Calculated properties

According to PBEsol, SnGaAl$_{3}$As$_{2}$Se (Cm) has an incompressibility of 59 GPa.